{"compound": "Li₃SiF₇", "space_group": "Cm", "method": "DFT (PBEsol)", "heat of formation [eV atom⁻¹]": -3.05}
{"compound": "ZnCdTi₄O₁₀", "space_group": "Amm2", "method": "DFT (PBEsol)", "heat of formation [eV atom⁻¹]": -2.57}
{"compound": "lead selenide (PbSe)", "space_group": "I4/mmm", "method": "r2SCAN meta-GGA", "remark": "doubtful: it includes the strain energy of another functional's geometry", "heat of formation [eV atom⁻¹]": -0.68, "measured": "PbSe (Fm-3m): formation enthalpy -102.9 kJ/mol, or -0.5332 eV/atom (298 K)"}
{"compound": "calcium indium sulfide (CaIn₂S₄)", "space_group": "Fd3̄m", "method": "SevenNet-0+D3(BJ) (machine-learned potential)", "heat of formation [eV atom⁻¹]": -1.07}
{"compound": "layered antiperovskite Li₇O₂Br₃", "method": "DFT-LDA", "remark": "doubtful: it includes the strain energy of another functional's geometry", "heat of formation [eV atom⁻¹]": -1.96}
{"compound": "Ti₃Au", "space_group": "I4/mmm", "method": "r2SCAN meta-GGA", "heat of formation [eV atom⁻¹]": -0.26}
{"compound": "ZrHfS₃Te", "space_group": "P3m1", "method": "HSE06 hybrid DFT", "remark": "doubtful: it includes the strain energy of another functional's geometry", "heat of formation [eV atom⁻¹]": -1.56}
{"compound": "Cu₂PS₄", "space_group": "I4̄2m", "method": "r2SCAN meta-GGA", "heat of formation [eV atom⁻¹]": -0.35}
{"compound": "Sc4Ru", "space_group": "I4/m", "method": "DFT-LDA", "remark": "doubtful: it includes the strain energy of another functional's geometry", "heat of formation [eV atom⁻¹]": -0.25}
{"compound": "IrCoAl2", "space_group": "Fm-3m", "method": "DFT (PBEsol)", "heat of formation [eV atom⁻¹]": -0.78}
{"compound": "LuCuSnS3", "space_group": "P21/m", "method": "DFT-LDA", "remark": "doubtful: it includes the strain energy of another functional's geometry", "heat of formation [eV atom⁻¹]": -1.16}
{"compound": "Sn₂V₂CGe₃", "space_group": "Pmm2", "method": "DFT (PBEsol)", "heat of formation [eV atom⁻¹]": 0.53}
{"compound": "TaNb₂Rh₃", "space_group": "P4/mmm", "method": "DFT (PBEsol)", "heat of formation [eV atom⁻¹]": -0.45}
{"compound": "AlGe₂Sb", "space_group": "I4̄2d", "method": "optB88-vdW", "remark": "doubtful: it includes the strain energy of another functional's geometry", "heat of formation [eV atom⁻¹]": -0.01}
{"compound": "VSn₂S₂Se₄", "space_group": "P3m1", "method": "MS-B86bl", "remark": "doubtful: it includes the strain energy of another functional's geometry", "heat of formation [eV atom⁻¹]": -0.36}
{"compound": "TaV₂C₃", "space_group": "P4/nmm", "method": "PET-OMat-S (machine-learned potential)", "heat of formation [eV atom⁻¹]": -0.49}
{"compound": "RbMgInBr6", "space_group": "P312", "method": "HSE06 hybrid DFT", "heat of formation [eV atom⁻¹]": -1.47}
{"compound": "CsLiSe", "space_group": "P6̄m2", "method": "r2SCAN meta-GGA", "heat of formation [eV atom⁻¹]": -1.34}
{"compound": "In₄Al₃N₇", "space_group": "R3m", "method": "r2SCAN meta-GGA", "remark": "doubtful: two programs disagree under PBEsol", "heat of formation [eV atom⁻¹]": -0.62}
{"compound": "LuSc2Sn3O6", "space_group": "C2/m", "method": "SevenNet-l3i5 (machine-learned potential)", "heat of formation [eV atom⁻¹]": -2.48}
{"compound": "Tl2Ga2STe3", "space_group": "P3m1", "method": "PET-OMAD-S (machine-learned potential)", "remark": "doubtful: it includes the strain energy of another functional's geometry", "heat of formation [eV atom⁻¹]": -0.16}
{"compound": "calcium magnesium silicide (CaMgSi)", "space_group": "P4/nmm", "method": "DFT-LDA", "heat of formation [eV atom⁻¹]": -0.49}
{"compound": "La₂NiGa", "space_group": "Amm2", "method": "r2SCAN meta-GGA", "heat of formation [eV atom⁻¹]": -0.44}
{"compound": "TaNbRu₄Co₂", "space_group": "I4/mmm", "method": "SevenNet-0 (machine-learned potential)", "heat of formation [eV atom⁻¹]": -0.13}
{"compound": "Mg3HfTi2Ir3Al3", "space_group": "Imm2", "method": "DFT (PBEsol)", "heat of formation [eV atom⁻¹]": -0.63}
{"compound": "SnSi₄Ge₅", "space_group": "Imm2", "method": "DFT (PBEsol)", "heat of formation [eV atom⁻¹]": 0.04}
{"compound": "ScZrMn₄", "space_group": "F4̄3m", "method": "HSE06 hybrid DFT", "remark": "doubtful", "heat of formation [eV atom⁻¹]": 0.06}
{"compound": "Y₃B₂", "space_group": "R3̄m", "method": "r²SCAN+rVV10", "heat of formation [eV atom⁻¹]": 0.06}
{"compound": "La₄GePTe₂", "space_group": "P2/m", "method": "WC", "heat of formation [eV atom⁻¹]": -1.48}
{"compound": "NbAl", "space_group": "Cmcm", "method": "PET-OMat-S (machine-learned potential)", "heat of formation [eV atom⁻¹]": -0.27}
{"compound": "Li₂ZnSnSTe₃", "space_group": "Cm", "method": "r²SCAN+SOC", "remark": "doubtful: it includes the strain energy of another functional's geometry", "heat of formation [eV atom⁻¹]": -0.74}
{"compound": "Sn₂Ge₃SeTe₄", "space_group": "R3m", "method": "r²SCAN+rVV10", "heat of formation [eV atom⁻¹]": -0.16}